Computed values

BeInF5 (C2/c) by DFT (r2SCAN) => formation energy per atom -3.09 eV atom⁻¹
La₂Br₅Cl (Pm) by r2SCAN+rVV10 => mean atoms-in-molecules (AIM) charge on La 2.04 e, mean atoms-in-molecules (AIM) charge on Br -0.67 e, mean atoms-in-molecules (AIM) charge on Cl -0.73 e
ScZrRh₆ (P6₃/mmc) by DFT (r2SCAN) => absolute value of eQV_zz/h at the zirconium nucleus 2.37 MHz, maximum zirconium nuclear quadrupole resonance (NQR) frequency 0.712 MHz
Mg₂CdZnSe₄ (I4̄2m) by r2SCAN+rVV10 => splitting of the top two valence bands 0.00 eV